{"formula": "NiSi2", "sg": "Fm-3m", "case": "(110) surface, 5.8 Å film", "xc": "DFT-LDA", "remark": "doubtful", "N(E) within ~0.2 eV of EF [states/eV per atom]": 0.509}
{"formula": "Sn₂SSe", "sg": "P2₁/m", "xc": "GLLB-SC", "effective mass of electrons [m0]": 0.22}
{"formula": "Si3As3N", "sg": "P63/m", "xc": "PBE+D3", "remark": "doubtful: the gap is so narrow that the bands may be inverted", "mh* (harmonic average over directions) [m0]": 0.332}
{"formula": "scandium indium aluminum nitride Sc₃InAlN₅", "sg": "R3m", "case": "O-on-N substitution (site 5 of 5), 6.67% O", "xc": "r2SCAN meta-GGA", "calculated widest gap in the density of states around EF [eV]": 1.064, "calculated energy gap between occupied and unoccupied states [eV]": 0.000}
{"formula": "tetragonal ZrO₂", "case": "(101) facet, 5.9 Å film", "xc": "r2SCAN meta-GGA", "average nearest-neighbor distance [angstrom]": 2.082, "slab thickness between the outermost nuclei [angstrom]": 4.537, "minimum nearest-neighbour distance [angstrom]": 2.039}
{"formula": "GaAl₅As₄Sb₂", "sg": "P1", "case": "neutral Ga-on-Sb antisite (next to 3 Al and 1 Ga), 24-atom cell", "xc": "DFT (PBEsol)", "average outward breathing displacement of the defect's nearest neighbours [angstrom]": -0.095, "maximum host-atom displacement Δr_max [angstrom]": 0.145}
{"formula": "scandium copper indium oxide ScCu₃In₂O₆", "sg": "C2/m", "xc": "DFT (PBEsol)", "unit-cell edge length a [angstrom]": 5.680, "unit-cell parameter b [angstrom]": 9.841, "c lattice constant [angstrom]": 6.022, "crystal density [g/cm^3]": 5.831, "average nearest-neighbor distance [angstrom]": 1.902, "β (conventional cell) [°]": 108.3}
{"formula": "BaSrZrTiO6", "sg": "Pmm2", "xc": "SevenNet-0 (machine-learned potential)", "formation enthalpy [eV per atom]": -3.2}